First-principles data

| compound | space group | case | theory | remark | result |
|---|---|---|---|---|---|
| wurtzite BeO | P63mc | C on Be's site, charge -2, C relaxed off the site, like an interstitial beside a vacancy, no free-carrier scattering, 1e20 defects/cm³, averaged over directions | PBEsol (partly with r2SCAN force constants) + T-matrix and Boltzmann transport | the same calculation in r2SCAN missed its lab check on dopants that give free carriers; the defect's scattering is probably a little low | loss of lattice thermal conductivity (LTC) at 300 K 66 %; increase in thermal resistivity at 300 K 5.2 m K/kW |
| the reaction RhCl(CO)* → RhCl* + CO* on Si-terminated MnP-type RhSi(011) (axes b < a < c) precovered with 3.8 Cl per nm² | - | 1.58 nm² cell | optB88-vdW//rev-vdW-DF2 | this method puts whole depositions too far uphill | surface reaction energy ΔE, each adsorbate in its own cell 0.32 eV |
| α-quartz GeO2 | P3121 | Si on Ge's site next to Si on Ge's site, charge 0, C1 symmetry, local vibrational mode: the 2nd highest of 16 | DFT (r2SCAN) | - | mode kinetic energy fraction on one of the two defect Si atoms 0.07; E_kin(atom)/E_kin(mode) for the other of the two Si atoms in the defect 0.06 |
| amorphous SiO2 surface carrying 4.1 × 10¹⁴ OH/cm² | - | band of the bend of OH bonded to Si (mixed with the Si-O stretch of OH bonded to Si; one mode per cell) at the reacting site after the step O-H* + (O)2Hf(NEtMe)2* → (O)3Hf(NEtMe)* + HNEtMe (earlier: Hf(NEtMe)4 binds at O-H and loses NEtMe as HNEtMe, then the grafted group loses NEtMe as HNEtMe to another O-H), lateral cell size 1.5 nm² | DFT (PBEsol) | not checked against measurements; one small patch, and a learned potential made the glass; the product may have lower forms; rough, from few k-points | sum of the two in-plane components of the infrared intensity per cell 210 km/mol |
| gas-phase ligand-exchange reaction Ti(CH3CH(CH3)O)4 + Al(CH3)3 → Ti(CH3CH(CH3)O)3(CH3) + Al(CH3CH(CH3)O)(CH3)2 | - | - | ωB97X-D3(BJ) | - | Δ_rS(298 K, 1 bar) 21.9 J/(mol K); change in zero-point energy on reaction 1.2 kJ mol⁻¹ |
| oxidation of the Si–H bond in the silicon cluster model Si(SiH3)F2–H by aqueous H2SO5 | - | stepwise oxidation by 1 molar preassociated etchant with 3 added explicit waters | r2SCAN-D4/SMD//B3LYP-D4 | this method missed its lab check | activation free energy at 25 °C (largest rise from the reactants or any earlier minimum) 53.8 kJ mol⁻¹; lg(k/s⁻¹) per bond from Eyring theory at 25 °C and c(preassociated etchant) = 1 mol/L 3.4 |
| otherwise clean GaAs(110), strained by −3.0% in its plane | - | reaction CH3* + H* → CH4(g) (recombinative desorption) at two bonded surface atoms (Ga-CH3 and As-H), 1.27 nm² cell | ωB97M-V//r2SCAN+rVV10 | not checked against measurements | reaction energy ΔE_r to the isolated products -0.17 eV; surface reaction energy excluding product desorption -0.38 eV; E_des of the gaseous product 0.21 eV |
| aqueous-phase reaction between H2O and TiF3(NH2) forming NH3 and TiF3(OH) | - | undissociated solutes at 1 mol L⁻¹ in pure water, no explicit solvent molecules | ωB97M-V/C-PCM//B3LYP-D4 | checked against only a few measurements | Δ_rG(25 °C) -54.3 kJ mol⁻¹ |
| AlN(0001) with 0.75 F per top-layer Al atom | - | C atom (bonded to 3 H and Ga, and to Al of the surface; C-Ga 2.00 Å, C-surface Al 2.13 Å) of intact adsorbed GaMe3, adsorption density 1.00 nm⁻² | r2SCAN ΔSCF on r2SCAN+rVV10 geometries | its lab check passed, but had no case like this; the slab has an unscreened polarization field; the slab's own field lowers the top's lines by roughly 0.55 eV against the substrate's; at best metastable, as a reacted form is lower; a bond of the surface opens | BE(C 1s) relative to E_vac of the surface prior to adsorption (single-line experimental calibration) 290.24 eV |
| Al–N bond scission in Al(OH)F(H2O)-NHAl(OH)2(H2O), a molecular model of AlN, via acidic hydrolysis with H3O⁺ in water | - | 3 additional explicit water molecules, 1 M etchant, hydrolysis | B3LYP-D4/C-PCM | this method missed its lab check; the metal has fewer neighbors than in many solids, so may react far more easily than its film; the metal may hold too few waters; ωB97M-V's barriers on metals are below measured ones; forms with a further bridge, which can be much lower, were left out | Gibbs free energy increase at 25 °C between the two points that define the ωB97M-V barrier 67.8 kJ mol⁻¹ |
| IrH(PF3)3 + HCl → IrH2Cl(PF3)3 (gas phase, oxidative addition) | - | - | transition-state theory with Eckart tunneling on ωB97M-V//ωB97X-D3(BJ) | this method missed its lab check on rates; may be far slower at low pressure | log10 of the high-pressure-limit rate constant (cm³ molecule⁻¹ s⁻¹) at 100 °C -14.0; log10 of the high-pressure-limit rate constant (cm³ molecule⁻¹ s⁻¹) at 200 °C -14.0; log10 of the high-pressure-limit rate constant (cm³ molecule⁻¹ s⁻¹) at 300 °C -13.9; log10 of the high-pressure-limit rate constant (cm³ molecule⁻¹ s⁻¹) at 400 °C -13.9 |
| bare (111) surface of cubic bixbyite In2O3 | - | surface O atom (bonded to 3 In, and to Hf of the adsorbate; 0.2 Å below the adsorbate-free surface's top heavy atom; one of 3 alike) beside reacted HfCl4 (split into Cl3Hf (on In and O) and Cl (on In)), adsorption density 0.56 nm⁻² | r2SCAN on r2SCAN+rVV10 geometries | other products may be lower | ground-state partial charge on O from Bader analysis -1.29 e; Bader charge on core-ionised O, counting the hole's positive charge -0.81 e; max–min spread in initial-state O 1s chemical shifts among like atoms 0.15 eV |
| one Br atom on free-standing monolayer 1H-MoS2 with two S vacancies, one in each face and as close as they can be | - | - | rev-vdW-DF2 on r2SCAN+rVV10 geometries | r2SCAN+rVV10 missed the one such barrier measured; bonds of the sheet break open; new bonds form within the sheet; the atom probably desorbs more easily than it passes; partly strain, at r2SCAN+rVV10's lattice constant | activation barrier for migration from the landing site through the 2D layer 3.88 eV |
| clean In0.5Ga0.5As(110) surface | - | etch step HF(g) → F (on 1 Ga) + H (on 1 As) (HF splitting its H-F bond, starting over Ga and As), periodic slab with a lateral area of 1.46 nm² | transition-state theory on HSE06-D3(BJ)//r2SCAN+rVV10 | not checked against measurements; the alloy is an ordered stand-in | base-10 logarithm of the reaction rate in s⁻¹ per unoccupied site, starting from the gaseous reactant at 1 Torr and 250 °C 4.5; base-10 logarithm of the reaction rate in s⁻¹ per unoccupied site, starting from the gaseous reactant at 1 Torr and 600 °C 3.9; log10 of the rate constant in s⁻¹ for passage from the adsorbed state through the TS at 25 °C 7.5; log10 of the rate constant in s⁻¹ for passage from the adsorbed state through the TS at 250 °C 9.6; log10 of the rate constant in s⁻¹ for passage from the adsorbed state through the TS at 600 °C 10.7 |
| SiH3N(CH3)2(ads) → SiH2N(CH3)2(ads) + H(ads) on NbSi2(10-12) (Si termination, F precoverage 16.3 nm⁻²) | - | simulation cell of 1.53 nm² in the surface plane | r2SCAN+rVV10//rev-vdW-DF2 | the same calculation in rev-vdW-DF2 missed its lab check on clean surfaces' barriers; the layer has a lower arrangement that the search missed; the surface itself rearranges; the layer rearranges into a higher form than its reference, and a lower one may exist; may include a further rebuilding of the surface | E_TS relative to the gas-phase reactant 0.25 eV |
| amorphous oxide of In and Zn in the atomic ratio 2:1 | - | O atom (bonded to 2 In and 2 Zn at 2.02 to 2.19 Å), sample 6, generated by quenching, no defect introduced | r2SCAN with semicore states | such values missed their lab check; a learned potential made the glass | ¹⁷O C_Q -1.54 MHz |
| amorphous indium gallium zinc oxide with an atomic ratio of In:Ga:Zn = 1:1:2 | - | Ga atom (bonded to 4 O; 3.51 Å from the defect) at an O vacancy holding one H (charge -1; as H on metal; the missing O was bonded to 1 In, 1 Ga and 2 Zn; nearest metals In at 1.7 Å, Zn at 2.1 Å, Zn at 2.2 Å, Ga at 2.6 Å and Ga at 3.5 Å) | HSE06 on r2SCAN geometries | such values missed their lab check; a learned potential made the glass; metals trap two of the electrons, and in HSE06 such forms are almost never as stable as charge +1 | ⁷¹Ga quadrupolar coupling constant C_Q 25.8 MHz |
| monoclinic zirconia | - | Ta at the Zr position next to a native O interstitial, charge 0, spin 1/2, about C1 symmetry, nucleus: O with 3 Zr at 2.06 to 2.12 Å, 4.4 Å from the atom with the most spin | r2SCAN on HSE06 geometries | this charge is never the stable one; in a test radical the isotropic part was over 25% off the all-electron value | a_iso(¹⁷O) -6.90 MHz; uniaxial hyperfine constant b of the oxygen-17 nucleus (A∥ = a + 2b) -3.70 MHz |
| vacancy-compensated Y-doped Pca2₁ HfO2, Y on 6.25% of cation sites and vacancies on 1.56% of O sites | - | (001) film, +1% biaxial strain, Hf30Y2O63 SQS cell, homogeneous polarization switching via the tetragonal phase | DFT-LDA | the same calculation in r2SCAN+rVV10 missed its lab check; the tetragonal structure is no minimum here, so the path may pass by others; real films switch at far lower fields | E_c,int from the path's maximum slope, forward direction 13.8 MV/cm; intrinsic coercive field from the maximum slope of the switching path, backward 12.5 MV/cm |
| germanium (Ge) | Fd-3m | ordered alloy with tin at a site fraction x = 1/16 on the germanium sublattice, F-43m Ge15Sn cell, zero net charge, (111)[11-2] shear deformation with all other strains free to relax | RPBE | not checked against measurements; earlier instabilities weren't tested | τ_ideal (true shear stress, first peak) 4.45 GPa; engineering shear strain at peak shear stress 22.8 %; relative change in ideal shear strength τ_max vs. the pure host -10.0 % |
| the gas-phase dissociative ionization e⁻ + Y(OH)(OEt)2 → Y(OH)(OEt) + OEt⁺ (rearranged) + 2 e⁻ | - | - | r2SCAN-D4//ωB97X-D3(BJ) | not checked against measurements | thermochemical threshold at 0 K 10.93 eV |
| zinc-blende indium phosphide | F-43m | Sn at the In position next to the P vacancy, charge +1, spin 1/2, about Cs symmetry, nucleus: P with 3 In at 2.57 Å and 1 Sn at 2.61 Å, 4.83 Å from the atom with the most spin | hybrid DFT (HSE06) | this charge is never the stable one; the isotropic part lacks core polarization | weakest principal phosphorus-31 hyperfine coupling 62.2 MHz; ³¹P A-tensor principal component of second-largest magnitude 63.0 MHz; largest-magnitude eigenvalue of A(³¹P) 88.6 MHz |
| free-standing (110)-cut membrane of rutile-structured TiO2 (P42/mnm) comprising 6 cationic layers | - | p(2×1), clean surfaces, 1 Ba on Ti sites plus 1 O vacancy per 38 Å², dopants one cation layer below the surface | LDA on r2SCAN+rVV10 geometries | not checked against measurements | solution energy (taking up rock-salt BaO and giving off rutile TiO2) 0.120 eV per Ba; doping-induced change in the vacuum level difference (dopant-side surface minus opposite surface) 0.29 eV |
| ZrF4 adsorbate on D0₂₃-type ZrAl3(110), Al termination | - | - | detailed balance with unit sticking on RPBE//rev-vdW-DF2 | the same calculation in rev-vdW-DF2 missed its lab check on binding energies | log10 of the desorption rate constant in s⁻¹ at 200 °C 7.1; log10 of the desorption rate constant in s⁻¹ at 300 °C 8.9; log10 of the desorption rate constant in s⁻¹ at 400 °C 10.2 |
| clean α-Al2O3(0001) slab | - | Cl atom (in Cl3Si; bonded to Si, and to Al of the surface; one of 2 alike) of the adsorbed product of the step SiCl3* → SiCl2* + Cl* (earlier: Si2Cl6 dissociates at its bond to SiCl3; SiCl3 = trichlorosilyl), adsorption density 0.73 nm⁻² | HSE06 ΔSCF on r2SCAN+rVV10 geometries | not checked against measurements; the product may have lower forms | Cl 2p3/2 BE shift (reference: Cl attached to Si in Si2Cl6 vapor) -2.15 eV |
| gas-phase ligand exchange between Rh(C2H5)2Cl and Zn(C2H5)2 to form Rh(C2H5)3 and Zn(C2H5)Cl | - | - | ωB97X-D3(BJ) | - | new Rh–C bond length in the first product 1.97 angstrom; Mayer bond order between the newly bonded Rh and C atoms in the first product 1.03; Rh Hirshfeld charge (first product) 0.34 e; newly formed Zn–Cl bond distance in product 2 2.11 angstrom; BO_Mayer(Zn–Cl) of the new bond in product 2 1.02; Hirshfeld charge of the zinc atom in the second product 0.50 e |
| wurtzite-structure Zn0.67Mg0.33O with 4.17% of its cation sites occupied by Be | - | stress-free, single Zn30Mg16Be2O48 special quasirandom structure, lowest-barrier path found without constraints for polarization reversal in 48 formula units | r2SCAN+rVV10 | not checked against measurements | polarisation switching barrier 55.6 meV per formula unit |
| one Si atom on free-standing monolayer h-BN with a 21.8° tilt grain boundary of pentagons and heptagons containing B–B bonds | - | through-sheet diffusion saddle point, relaxed defect differs above and below, one side chosen as upper | HSE06-D3(BJ) on r2SCAN+rVV10 geometries | bonds of the sheet break open; the gap may be that of the cell's other boundary | computed E_g at Γ (96-atom periodic sheet) 3.14 eV |
| HZO (HfZrO4) | Pc | W at the Hf position next to interstitial H, polar orthorhombic phase, Hf and Zr in alternate (001) planes, charge -2, C1 symmetry, local vibrational mode: the highest of 3, mainly a stretch of W-H | DFT (r2SCAN) | - | vibrational frequency in the harmonic approximation 1979 1/cm; harmonic LVM frequency ω after D-for-H substitution at the defect 1406 1/cm |
| clean InAs(110) | - | etch step (*As)(*AsCl)(*Cl)2InCl → the surface without it + InCl3(g) (InCl3 leaving; once the site has reacted with 3 Cl2), lateral cell area of 1.57 nm² | ωB97M-V//r2SCAN+rVV10 | not checked against measurements | overall reaction energy to the desorbed products 1.48 eV |
| reaction MoO2(acac)2(g) + 7 CH3OH(g) → Mo(s) + 13/2 CO2(g) + 21/2 CH4(g) | - | acac: acetylacetonate | ωB97M-V with measured sublimation enthalpies | this method missed its lab check | enthalpy change of the reaction at 298 K -7.62 eV |
| hafnium silicate (HfSiO4) | I41/amd | Ni at the Hf position, charge -1, spin 3/2, about Cs symmetry, nucleus: Hf with 8 O at 2.10 to 2.29 Å, 3.5 Å from the atom with the most spin, mean of 2 alike | DD-PBE0 on HSE06 geometries | hardly checked against measurements for such a metal; the isotropic part lacks core polarization | isotropic component of the ¹⁷⁷Hf hyperfine tensor -2.61 MHz; ¹⁷⁷Hf anisotropic hyperfine parameter b (A∥ = a + 2b) 0.15 MHz |